Calculated properties

Calculations on a top Hf atom (originally bonded to 6 F) carrying 2 OH (the surface has 2 F fewer) on (100) surface of HfF4 (1.52 nm² cell) with r2SCAN+rVV10 yield a Bader charge of the Hf atom of 2.85 e, a total Bader charge of the ligands of -1.24 e, an outward displacement of the Hf atom of 0.02 Å, a length of the Hf atom's shortest bond to the surface of 2.04 Å and a number of the Hf atom's remaining bonds to the surface of 4. Calculations on a top Hf atom (originally bonded to 4 O and 3 Cl) carrying 1 acnac (the surface has 1 Cl fewer; acnac = 4-iminopent-2-en-2-olate) on Cl-terminated (-111) surface of monoclinic HfO2 with 9.2 Cl atoms per nm² (1.31 nm² cell) with r2SCAN+rVV10 (remark: includes the strain of a crowded layer) yield a Bader charge of the Hf atom of 2.60 e, a total Bader charge of the ligands of -0.51 e, an outward displacement of the Hf atom of 2.74 Å, a length of the Hf atom's shortest bond to the surface of 2.06 Å and a number of the Hf atom's remaining bonds to the surface of 3. With r2SCAN+rVV10, we obtain for a top Hf atom (originally bonded to 6 F) carrying 2 HCOO (the surface has 2 F fewer) on a-HfOF2 (1.39 nm² cell) (remark: a state may be metastable; one site of one small amorphous model) a Bader charge of the Hf atom of 2.90 e, a total Bader charge of the ligands of -1.39 e, an outward displacement of the Hf atom of -0.03 Å, a length of the Hf atom's shortest bond to the surface of 2.01 Å and a number of the Hf atom's remaining bonds to the surface of 4.